Calculations on aqueous H2O2 with HF oxidizing the Ge-Ge bond of the germanium model cluster Ge(GeH3)2(OH)-GeH3 (3 further explicit waters, etchant at 1 mol/L, its parts already together, an alternative to the lowest path found, one-step oxidation) with LC-ωPBE-D3(BJ)/SMD//B3LYP-D4 (remark: this method missed its lab check; ωB97M-V's barriers for Ge and SiGe are far above those from measured etch rates) yield a maximum Gibbs energy rise from the reactants or any minimum to a later transition state at 25 °C of 171.6 kJ/mol.
With DD-r2SCAN, we obtain for the H_i-v_O complex in m-HfO2 (on the O site with 3 Hf neighbours at a mean 2.08 Å, net spin 1 μB at charge +2 and 0 μB at charge +1, in a metastable form at charge +1) (remark: one charge is never the lowest (negative U); the pair isn't bound at some charges; such values missed their lab check) an emission bandwidth at 0 K for electron capture by a center of charge +2 of 0.47 eV.
With BEEF-vdW on rev-vdW-DF2 geometries, we obtain for an ordered monolayer of the phosphonic acid C18H39O3P (R-PO(OH)2 → RPO3* + H2, R = octadecyl) on bare (110) surface of NiAl (remark: this kind of calculation missed its lab check; at one density or more, the molecules pull a cation off the surface, and may etch it) a packing density with the lower energy per molecule (3.46 vs. 4.33) of 3.46 molecules/nm².
With RPBE on r2SCAN geometries, we obtain for Au dissolved in AlRh in Pm-3m (rich limits set by the pure elements or spontaneous vacancies, ignoring other compounds) (remark: the same calculation in r2SCAN missed its lab check; this route is in doubt) an activation energy for Rh-vacancy-mediated diffusion at equilibrium under Rh-rich conditions, referenced to the most stable site of 6.14 eV and an activation energy for Rh-vacancy-mediated diffusion at equilibrium under Al-rich conditions, referenced to the most stable site of 2.86 eV.
With r2SCAN meta-GGA, we obtain for Mo_Al in AlCV2 in P63/mmc an atomic magnetic moment of molybdenum of 0 Bohr magnetons, a relaxation volume ΔV_rel of 1.5 Å³, a shortest Mo-V interatomic distance of 2.72 Å and a shortest Mo-Al interatomic distance of 2.85 Å.
Calculations on the reaction cyclo[CH(O)CHCHCHCHCH]* → C6H6* + O* on Rh(100) with optB88-vdW//rev-vdW-DF2 (remark: not checked against measurements) yield a reaction energy with each species adsorbed separately of -1.18 eV.
With HSE06 hybrid DFT, we obtain for the v_Al-Zn_Al complex in wurtzite AlN in P63mc (charge 0, spin 1, about Cs symmetry, nucleus: N with 3 Al at 1.89 Å, with the most spin) (remark: the ground state is unsure; may be spin-contaminated) a local p-channel spin population (PAW-sphere projection) of 0.528 electrons.
With HISS, we obtain for a Ga dangling bond (backed by three N) with added Br near the interface of SiO2 on the polar faces of GaN (0.7 Å into the GaN from interface 1, the Ga face, (0001), of GaN against SiO2) (remark: one site in one model; the site was built around H, so may be tight; a lower structure may be missing; the passivant also bonds to other atoms; a nearby site is lower; a lower state of another sort isn't counted; not checked against measurements) a binding energy of Br relative to a free Br atom (positive if bound), charge state +1 before and after binding of 0.40 eV.
With DFT (PBEsol), we obtain for the Ba5Ti4O13 member of the Ruddlesden-Popper homologous series (stress-free, space group Fmm2, the ideal Ruddlesden-Popper cell's axes a ≤ b) (remark: the same calculation in r2SCAN+rVV10 missed its lab check; the cell is polar, so this may be a frozen ferroelectric's response) a soft phonon frequency for polarization along a of 158 cm^-1, a frequency of the b-polarised soft phonon of 158 cm^-1, a soft-mode frequency (E ∥ c) of 100 cm^-1, a soft-mode share of the a-axis lattice permittivity of 0.31, a soft-mode fraction of the ionic dielectric constant along b of 0.31 and a relative contribution of the soft mode to the lattice dielectric constant along c of 0.15.
Calculations on interstitial H near the interfaces of HfO2 over SiO2 on Si(110) (3.4 Å into the Si from interface 1, the upper (110) face of Si against SiO2, bonded to 2 Si at charge +1, bonded to 1 Si at charge -1) with HSE06 hybrid DFT (remark: one site in one model; this method missed its lab check) yield a Fermi-contact term A_iso for Si-29, atom of highest spin density, q = 0 of -82.8 MHz.
With HSE06 hybrid DFT, we obtain for the Si_i-As_Si complex in diamond cubic Si (net spin 0 μB at charge +3 and 1 μB at charge +2) (remark: one charge is never the lowest (negative U); the pair isn't bound at some charges) a ΔQ in the one-dimensional configuration coordinate diagram (+3/+2) of 2.64 amu^½ Å and a maximum atomic displacement between charge states +3 and +2 of 0.44 Å.
Calculations on the process HF + GeF(OH)(SiH3)2 → GeF2(OH)(SiH3) + SiH4 in the aqueous phase (undissociated molecules at 1 mol/L in pure water, no explicit solvent) with ωB97M-V/SMD//B3LYP-D4 (remark: checked against only a few measurements; the continuum hydrates HF too weakly) yield a free energy of reaction ΔGr (T = 25 °C) of -68.2 kJ/mol and a ΔrE (electronic) of -57.0 kJ/mol.
With HSE06 at r2SCAN's lattice, we obtain for the Ga_Si-Cl_C complex in 4H-CSi (4H polytype, charge 0, Cs symmetry, atom: the defect's Cl, with 3 Si and 1 Ga as neighbours) a highest local vibrational mode (LVM) frequency with only this atom allowed to move (96-site supercell, single-k-point sampling) of 309 cm^-1.
Calculations on an H atom (of a hydroxyl; nearest O at 0.973 and 2.21 Å; its O has Zn at 2.10 Å (which has 4 O), In at 2.25 Å (5 O), In at 2.28 Å (6 O)) at interstitial H (charge -1; as a hydroxyl; nearest metals Zn at 2.3 Å, In at 2.6 Å, In at 2.6 Å, Zn at 2.9 Å and In at 3.0 Å) in amorphous In-Ga-Zn oxide (In:Ga:Zn = 4:1:1) with LAK on r2SCAN geometries (remark: such values missed their lab check, which had only other elements; a learned potential made the glass; it may ionize in a larger cell; metals trap two of the electrons, and in HSE06 such forms are almost never as stable as charge +1) yield a nuclear quadrupole coupling constant C_Q of ²H of 0.285 MHz and an asymmetry ηQ of the quadrupole coupling tensor of 0.03.
Calculations on a surface Zn atom (bonded to 3 O, and to O of the adsorbate; 1.1 Å below the adsorbate-free surface's top heavy atom; one of 2 alike) beside the adsorbed product of the step OH* + AcOH → OAc* + H2O on ZnO(0001) (wurtzite, hydroxylated, 5.6 bridging OH/nm²) (coverage 0.92 per nm²) with PBEsol ΔSCF on r2SCAN+rVV10 geometries (remark: the slab has an unscreened polarization field; the slab's own field lowers the top's lines by roughly 0.2 eV against the substrate's; the product may have lower forms) yield a Zn 2p3/2 binding energy shift relative to the substrate peak of 0.21 eV.
With HSE06 hybrid DFT, we obtain for Si on Ga's site next to Zn on Ga's site in beta-Ga2O3 in C2/m (charge +1, spin 1/2, on the Ga site with 4 O at a mean 1.84 Å and the Ga site with 4 O at a mean 1.84 Å, about C1 symmetry, nucleus: Ga with 4 O at 1.81 to 1.91 Å, 1.91 Å from the atom with the most spin) a ⁶⁹Ga quadrupole coupling constant of 29.3 MHz, an asymmetry of the EFG tensor of 0.81, a net unpaired spin inside the atomic Voronoi polyhedron of -0.006 electrons, a s contribution to the site's PAW-sphere spin magnetisation of -0.004 electrons, a local p-channel spin population (PAW-sphere projection) of -0.008 electrons and a d-projected spin magnetization within the atom's PAW sphere of 0.004 electrons.